When a near-interface Si dangling bond with three C neighbours at nitrided SiO2 on the (0001) and (000-1) faces of 4H-SiC (0.7 Å into the 4H-SiC from interface 1, the Si face, (0001), of 4H-SiC against nitrided SiO2, total charge 0, reaction: Si-H + HCl → Si-Cl + H2) is calculated with r²SCAN (remark: one path at one site in one model; the products have a lower arrangement; not checked against measurements), the relative energy of the final state (zero = neutral passivated site alone + HCl gas) is 1.29 eV.